Calculations on orthorhombic WMo2 intermetallic (Fmmm) (-1% uniaxial strain along [001]) with PET-OMat-S (machine-learned potential) yield an E(ε) − E(0) of 1.516 meV atom⁻¹ and a uniaxial stress σ (positive in tension) of -3.066 GPa.
Calculations on monoclinic Au3CuSn4 intermetallic (P2/m) (+3% uniaxial strain along [001], other dimensions held) with PET-OMat-S (machine-learned potential) yield an E(ε) − E(0) of 5.455 meV atom⁻¹ and a uniaxial stress σ (positive in tension) of 2.596 GPa.
With MACE-MPA-0 (machine-learned potential), we obtain for tetragonal barium lead titanium oxide Ba4PbTi5O15 (P4/mmm) (-1.5% uniaxial strain along [110], other dimensions held) an E(ε) − E(0) of 2.972 meV atom⁻¹ and a uniaxial stress σ (positive in tension) of -4.972 GPa.
Calculations on BaPbSn2O6 (P4/mmm) (+1.6% biaxial strain in the (001) plane) with SevenNet-0 (machine-learned potential) yield an E(ε) − E(0) of 6.427 meV atom⁻¹ and an average in-plane normal stress (+ tensile, − compressive) of 4.340 GPa.
With PBEsol, we obtain for orthorhombic gold bismuth niobium oxide AuBiNb2O6 (Pmm2) (-3% biaxial strain in the (100) plane) an E(ε) − E(0) of 10.96 meV atom⁻¹ and an average in-plane normal stress (+ tensile, − compressive) of -4.436 GPa.
With PBEsol, we obtain for zinc-blende copper(I) chloride (+2% uniaxial strain along [001], other dimensions held) an E(ε) − E(0) of 1.301 meV atom⁻¹ and a uniaxial stress σ (positive in tension) of 1.371 GPa.
Calculations on cubic cesium silver bismuth bromide (Cs2AgBiBr6) (Fm-3m) (-1.6% biaxial strain in the (001) plane) with PBEsol yield an E(ε) − E(0) of 3.202 meV atom⁻¹ and an average in-plane normal stress (+ tensile, − compressive) of -0.941 GPa.
With GFN1-xTB (tight binding), we obtain for orthorhombic tungsten molybdenum sulfide WMo3S8 (Pmm2) (-1% biaxial strain in the (010) plane) (remark: doubtful: it relaxed to a cell whose proportions differ from the given one's by over 8%) an E(ε) − E(0) of 2.240 meV atom⁻¹ and an average in-plane normal stress (+ tensile, − compressive) of -2.080 GPa.